Simulation summary

We ran MACE-MPA-0 (machine-learned potential) on the (11-20) surface of Ni3N (space group P6322) (6.9 Å film) and found that its surface energy γ is 2.1 J m-2.